DFT results

crystal, space group, system, functional, result
Co4Ni2Pt, R3m, -, EAM (force field), Voigt–Reuss–Hill shear modulus 61.41 GPa; VRH Young's modulus 165.1 GPa; elastic stiffness c11 276.0 GPa; elastic stiffness c12 134.8 GPa; elastic stiffness c13 115.8 GPa; elastic stiffness c33 307.3 GPa
Y4ScSb5, I4/m, "(100) surface, 4.8 Å film", SevenNet-l3i5 (machine-learned potential), surface energy 0.81 J/m²